Computed values

4H polytype of SiC containing 10^20.4 Al dopant atoms/cm³ after growth at 2200 °C in a 10^−1 bar hydrogen ambient with anion share 0.9 by VASP (PBEsol) (remark: hydrogen from H2 or its compound with the anion, whichever gives it the lower chemical potential) -> log10 of the p-type carrier density in 1/cm³ 20.40, acceptor ionization energy EA 0.160 eV, chemical-potential supersaturation -0.285 eV
beryllium-doped GaAs with a dopant concentration of 10^19.3 cm⁻³, annealed at 550 °C after growth at 1000 °C, an anion share of 0.57 and a hydrogen partial pressure of 10^−1 bar by VASP (PBEsol with hybrid band edges) -> log10 of the p-type carrier density in 1/cm³ 19.30, log10 of the compensating charge concentration in cm⁻³ 16.67, chemical-potential supersaturation -0.563 eV
Na-doped SnSe (10^19.6 cm⁻³) grown at 500 °C with an anion share of 1 by HSE (33% exact exchange) defect energies in mass action -> log10 of the p-type carrier density in 1/cm³ 19.61, log10 of the solubility limit in cm⁻³ 19.61, chemical-potential supersaturation -0.00321 eV
10^19.91 cm⁻³ Ga-doped Ge after growth at 760 °C in 10^−1 bar of hydrogen followed by an anneal at 300 °C by HSE (25% exact exchange in Si, 33% in Ge) defect energies with mass action -> log10 of the p-type carrier density in 1/cm³ 19.91, chemical-potential supersaturation -0.440 eV